DFT results

We ran optB88-vdW//rev-vdW-DF2 on NBN(ads) on Mo(110) (remark: the same calculation in rev-vdW-DF2 missed its lab check) and found that its formation energy taking NH3(g), BH3(g) and H2(g) as reference states is -3.10 eV.

When a Ga atom (with a share of the trapped electrons; neighbours O at 1.86, 1.89 and 1.91 Å; nearest metal Ga at 2.50 Å; 1.34 Å from the defect) at an O vacancy (charge 0; the missing O was bonded to 2 Ga and 1 Zn; nearest metals Ga at 1.3 Å, Ga at 1.7 Å, Zn at 2.3 Å, Ga at 3.1 Å and Zn at 3.1 Å) in amorphous InGaZnO_x (In/Ga/Zn molar ratio 1/3/6) is calculated with LAK on r2SCAN geometries (remark: such values missed their lab check; a learned potential made the glass), the C_Q(⁷¹Ga) is 19.3 MHz and the EFG asymmetry parameter η is 0.62.

When an O atom (bonded to 2 Ga and 1 Zn at 1.82 to 1.94 Å) (the higher in coupling of 2 such) in InGaZnO4 (amorphous, low density, 4.75 g/cm³) (sample 6, generated by quenching, no defect introduced) is calculated with HSE06 on r2SCAN geometries (remark: such values missed their lab check; a learned potential made the glass), the ¹⁷O quadrupolar coupling constant C_Q is 6.21 MHz.

We ran transition-state theory on r2SCAN+rVV10 on the reaction HfCl4 → HfCl3* + Cl* at a full inhibitor layer of pyridine (bound by pyridine → C5H4N* + ½ H2; 4.7 per nm²), less one molecule per cell, on bare W(110) (1.48 nm² cell, gas at 10 Pa) (remark: not checked against measurements; a higher saddle may lie on the way; the inhibitors move aside, over an unknown barrier; with estimated vibrations) and found that its Arrhenius activation energy Ea with the adsorbed state as initial state, T = 250 °C is 1.95 eV, its log10(A / s⁻¹) for the reaction from the adsorbed state at 250 °C is 13.1, its base-10 logarithm of the unimolecular rate constant from the adsorbed state in s⁻¹ at 250 °C is -5.6, its common logarithm of the rate coefficient for the reverse process (per second) at 250 °C is 9.8 and its log10(r_fwd / s⁻¹) per site at 250 °C, reverse reaction neglected is -5.6.

We ran optB88-vdW//rev-vdW-DF2 on the reaction CC(O)CHCO* → OCCHCO* + C* on Ru(10-11) (remark: not checked against measurements) and found that its reaction energy with each species adsorbed separately is -0.82 eV.

We ran a collision-limit estimate on r2SCAN-D4//PBE0-D3(BJ) on the gas-phase reaction CoCl2(PH3) → CoCl2 + PH3 (remark: not checked against measurements) and found that its upper bound on log10(k∞/s⁻¹) at 200 °C is 7.8, its upper bound on log10(k∞/s⁻¹) at 300 °C is 9.1 and its upper bound on log10(k∞/s⁻¹) at 400 °C is 10.1.

When hafnium-doped wurtzite Al0.67Sc0.33N (6.25% of the cation sites) with 2.08% compensating cation vacancies (fully relaxed, one Al28Sc16Hf3N48 SQS, uniform switching through the layered hexagonal (P6_3/mmc) structure) is calculated with r2SCAN+rVV10 (remark: this method missed its lab check; real films switch at far lower fields), the forward intrinsic coercive field (maximum-slope estimate from the switching path) is 10.5 MV/cm and the ideal coercive field from the steepest point of the switching energy profile, backward is 7.4 MV/cm.

When a substitutional Pt dopant next to a substitutional Ga dopant in diamond cubic Si (Fd-3m) (overall spin moment 1 μB when the defect charge is 0, 0 μB when it is -1) is calculated with DD-r2SCAN + one-dimensional multiphonon theory with HSE06 coupling (remark: the spin is unsure; from an extrapolated curve; such values missed their lab check badly, and real capture can be far faster), the electron capture cross section by direct multiphonon emission at 300 K for the defect in charge state 0 is 2.2e-16 cm².

We ran PBEsol on the band of the Si-H stretch of SiH bonded to two C and Si (2 modes per cell) at the reacting site before the step CH3(g) + H* → CH4(g) (at a surface Si atom) on H-covered 3C-SiC(001)-2×1 (1.5 nm² cell) and found that its mean harmonic wavenumber weighted by IR intensity is 2125 1/cm.

We ran rev-vdW-DF2//r2SCAN+rVV10 on tBuCOOH adsorbed on amorphous HfO2 with 6.7 OH per nm² (coverage 0.84 per nm², reacted: split into C5H9O2 (on Hf) and H (on O), 1 O-H bond opened) (remark: not checked against measurements; one small patch, and a learned potential made the glass; other products may be lower) and found that its reaction energy for chemisorption from the gas, with reaction at the surface (negative = exothermic) is -1.49 eV.

We ran PBEsol on the band of the O-H stretch of OH bonded to Ga (6 modes per cell) on GaAs(110) slab with a single H adsorbed on every top-layer As and a single OH on every top-layer Ga (1.4 nm² surface cell) (remark: not checked against measurements) and found that its out-of-plane IR intensity per cell is 64 km/mol.

We ran r²SCAN on a Zn atom (neighbours O at 1.97, 1.98 and 2.03 Å; H at 1.68 Å; nearest metal Zn at 2.91 Å; 1.68 Å from the defect) at an O vacancy holding one H (charge +1; as H on metal; the missing O was bonded to 1 In and 3 Zn; nearest metals Zn at 2.0 Å, Zn at 2.0 Å, In at 2.4 Å, Zn at 2.4 Å and Zn at 3.2 Å) in a-InZnO (In:Zn = 1:3) (remark: not checked against measurements; a learned potential made the glass; without the cell's charged background, about 0.2 eV higher per unit of positive charge; with the core hole its sign may differ) and found that its initial-state chemical shift of the Zn 1s binding energy from its mean in the defect-free film is 0.73 eV and its ΔEB(Zn 1s, initial state) with respect to the same site in the defect-free cell is 0.60 eV.

We ran rev-vdW-DF2 on HI adsorbed on Al-terminated γ-TiAl(110) (remark: this method missed its lab check on binding energies) and found that its ΔG_ads (harmonic approximation, 200 °C, 10 Pa) is 0.74 eV, its ΔG_ads (harmonic approximation, 300 °C, 10 Pa) is 0.95 eV and its ΔG_ads (harmonic approximation, 400 °C, 10 Pa) is 1.15 eV.

When the etch step (*O)GeF3 + HCl(g) → *OH + GeClF3(g) (HCl breaking the last Ge-O back bond; once the site has reacted with 2 HF; Ge in place of the reacting Si atom; the site also has a dative bond to *OH) on α-cristobalite SiO2(101) surface with 4.9 single silanols/nm² (cell area 1.63 nm²) is calculated with HSE06-D3(BJ)//r2SCAN+rVV10 with a ωB97M-V cluster correction (remark: not checked against measurements), the E_ads = E(surface + reactant) − E(surface) − E(reactant) is -0.41 eV, the ΔE_rxn with reactants and products at infinite separation is 0.00 eV and the E(adsorbed products) − E(separated reactants) is -0.51 eV.

When Hf0.5Zr0.5O2 + 3.12 at.% Ba (cation basis), orthorhombic Pbca, antipolar, with 1.56% of O sites empty to balance the dopant charge (0 GPa, Zr16Hf15BaO63 quasirandom supercell, single configuration) is calculated with r2SCAN+rVV10, the average effective coordination number of O is 3.3 and the mean bond distance of O to its bonded neighbours is 2.136 Å.

When the gas-phase reaction CHCCHO → CHCCO + H is calculated with optB88-vdW//PBE0-D3(BJ), the ΔrH(298 K) is 337.3 kJ/mol.